{"compound": "SnPb₂CGe₂", "space_group": "I4̄m2", "method": "GGA-PBEsol", "ρ_calc [g/cc]": 7.359, "mean distance to the closest neighbouring atom [Å]": 2.507, "a-axis length [Å]": 4.155, "lattice constant c [Å]": 18.05, "average distance from the Pb site to its 2 nearest neighbors [Å]": 2.402}
{"compound": "RhPt", "space_group": "R3̄m", "method": "r²SCAN", "ρ_calc [g/cc]": 17.05, "mean distance to the closest neighbouring atom [Å]": 2.732, "a-axis length [Å]": 2.744, "lattice constant c [Å]": 13.36, "shortest interatomic distance involving Rh [Å]": 2.732}
{"compound": "LuAu₄", "space_group": "I4/mmm", "method": "GGA-PBEsol", "ρ_calc [g/cc]": 16.58, "mean distance to the closest neighbouring atom [Å]": 2.750, "a-axis length [Å]": 6.583, "lattice constant c [Å]": 4.451, "average distance from the Lu site to its 8 nearest neighbors [Å]": 2.954}
{"compound": "CaMg₃Ta₂N₆", "space_group": "P1", "method": "r²SCAN", "ρ_calc [g/cc]": 5.533, "mean distance to the closest neighbouring atom [Å]": 1.995, "a-axis length [Å]": 5.299, "b lattice parameter [Å]": 6.018, "lattice constant c [Å]": 6.028, "average distance from the Ta site to its 4 nearest neighbors [Å]": 1.947}
{"compound": "PdCu₃", "space_group": "Cmcm", "method": "r²SCAN", "ρ_calc [g/cc]": 9.899, "mean distance to the closest neighbouring atom [Å]": 2.544, "a-axis length [Å]": 5.270, "b lattice parameter [Å]": 8.860, "lattice constant c [Å]": 4.269, "average distance from the Cu site to its 12 nearest neighbors [Å]": 2.602}
{"compound": "MoGeSi", "space_group": "P6̄2m", "method": "GGA-PBEsol", "ρ_calc [g/cc]": 7.297, "mean distance to the closest neighbouring atom [Å]": 2.535, "a-axis length [Å]": 6.839, "lattice constant c [Å]": 3.315, "average distance from the Mo site to its 12 nearest neighbors [Å]": 2.805}
{"compound": "BaTiIrGa", "space_group": "F4̄3m", "method": "GGA-PBEsol", "remark": "doubtful", "ρ_calc [g/cc]": 9.795}
{"compound": "Rh2AgIn3", "space_group": "P4/mmm", "method": "r²SCAN", "ρ_calc [g/cc]": 10.37, "mean distance to the closest neighbouring atom [Å]": 2.807, "a-axis length [Å]": 3.169, "lattice constant c [Å]": 10.50, "average distance from the In site to its 14 nearest neighbors [Å]": 3.031}
{"compound": "YSc₂In₃TeS₅", "space_group": "Cm", "method": "r²SCAN", "ρ_calc [g/cc]": 4.165, "mean distance to the closest neighbouring atom [Å]": 2.698, "a-axis length [Å]": 6.661, "b lattice parameter [Å]": 11.68, "lattice constant c [Å]": 8.936, "β (conventional cell) [°]": 111.5}
{"compound": "TiWInC", "space_group": "P-6m2", "method": "r²SCAN", "ρ_calc [g/cc]": 10.20, "mean distance to the closest neighbouring atom [Å]": 2.328, "a-axis length [Å]": 3.093, "lattice constant c [Å]": 14.09, "average distance from the W site to its 3 nearest neighbors [Å]": 2.133}
{"compound": "Hf₃MoC₄", "space_group": "Pm3̄m", "method": "r²SCAN", "ρ_calc [g/cc]": 11.91, "mean distance to the closest neighbouring atom [Å]": 2.279, "a-axis length [Å]": 4.559, "average distance from the Mo site to its 6 nearest neighbors [Å]": 2.279}
{"compound": "WAl", "space_group": "P4/nmm", "method": "r²SCAN", "ρ_calc [g/cc]": 11.41, "mean distance to the closest neighbouring atom [Å]": 2.692, "a-axis length [Å]": 3.246, "lattice constant c [Å]": 5.826, "average distance from the Al site to its 14 nearest neighbors [Å]": 2.903}
{"compound": "Ca₂Ga₂Se₅", "space_group": "P3̄m1", "method": "HSE06+D3", "ρ_calc [g/cc]": 4.329, "mean distance to the closest neighbouring atom [Å]": 2.541, "a-axis length [Å]": 4.023, "lattice constant c [Å]": 16.82, "average distance from the Ga site to its 4 nearest neighbors [Å]": 2.476}
{"compound": "Ga₂In₂AlN₅", "space_group": "R3̄m", "method": "HSE", "ρ_calc [g/cc]": 7.476, "mean distance to the closest neighbouring atom [Å]": 2.158, "a-axis length [Å]": 3.075, "lattice constant c [Å]": 37.94, "average distance from the Ga site to its 6 nearest neighbors [Å]": 2.141}
{"compound": "BaGaAlSe₄", "space_group": "P4/nbm", "method": "r²SCAN", "ρ_calc [g/cc]": 4.451, "mean distance to the closest neighbouring atom [Å]": 2.550, "a-axis length [Å]": 8.115, "lattice constant c [Å]": 6.231, "mean Se–neighbor distance (2 nearest neighbors) [Å]": 2.413}
{"compound": "Zr₂GeTiO₈", "space_group": "I4̄", "method": "r²SCAN", "ρ_calc [g/cc]": 5.617, "mean distance to the closest neighbouring atom [Å]": 1.865, "a-axis length [Å]": 4.920, "lattice constant c [Å]": 10.52, "average distance from the Ti site to its 4 nearest neighbors [Å]": 1.850}
{"compound": "A15 V₃Sn", "system": "-1.5% uniaxial strain along [110]", "method": "r²SCAN", "ρ_calc [g/cc]": 7.516, "mean distance to the closest neighbouring atom [Å]": 2.536, "shortest bond length from Sn to its first coordination sphere [Å]": 2.754, "maximum distance from Sn to its first-shell neighbors [Å]": 2.760, "⟨ε⊥⟩ [%]": 0.670}
{"compound": "CaYCuS₃", "space_group": "C2/m", "method": "HSE", "ρ_calc [g/cc]": 3.796, "mean distance to the closest neighbouring atom [Å]": 2.573, "a-axis length [Å]": 17.53, "b lattice parameter [Å]": 3.833, "lattice constant c [Å]": 7.731, "β (conventional cell) [°]": 103.5}
{"compound": "La₂Cu", "space_group": "Pnnm", "method": "r²SCAN", "ρ_calc [g/cc]": 5.908, "mean distance to the closest neighbouring atom [Å]": 2.905, "a-axis length [Å]": 6.716, "b lattice parameter [Å]": 7.399, "lattice constant c [Å]": 3.861, "average distance from the Cu site to its 6 nearest neighbors [Å]": 2.961}
{"compound": "LaInSiSn", "space_group": "Pmmm", "method": "r²SCAN", "ρ_calc [g/cc]": 6.661, "mean distance to the closest neighbouring atom [Å]": 3.210, "a-axis length [Å]": 4.504, "b lattice parameter [Å]": 4.574, "lattice constant c [Å]": 4.847, "average distance from the Si site to its 12 nearest neighbors [Å]": 3.283}
{"compound": "NaLiAu₂Pb₂Te₄", "space_group": "P2", "method": "r²SCAN", "ρ_calc [g/cc]": 7.213, "mean distance to the closest neighbouring atom [Å]": 2.793, "a-axis length [Å]": 7.879, "b lattice parameter [Å]": 4.930, "lattice constant c [Å]": 8.133, "β (conventional cell) [°]": 100.6}
{"compound": "La2AuGe", "space_group": "Fm-3m", "method": "r²SCAN", "ρ_calc [g/cc]": 8.463, "mean distance to the closest neighbouring atom [Å]": 3.267, "a-axis length [Å]": 7.546, "average distance from the Au site to its 8 nearest neighbors [Å]": 3.267}
{"compound": "InTi₂Mo", "space_group": "P4/mmm", "method": "GGA-PBEsol", "ρ_calc [g/cc]": 7.518, "mean distance to the closest neighbouring atom [Å]": 2.751, "a-axis length [Å]": 3.261, "lattice constant c [Å]": 6.365, "average distance from the In site to its 14 nearest neighbors [Å]": 3.054}
{"compound": "Cs2RbK3At6", "space_group": "Cm", "method": "HSE", "ρ_calc [g/cc]": 4.365, "mean distance to the closest neighbouring atom [Å]": 3.745, "a-axis length [Å]": 28.00, "b lattice parameter [Å]": 5.360, "lattice constant c [Å]": 9.287, "β (conventional cell) [°]": 109.4}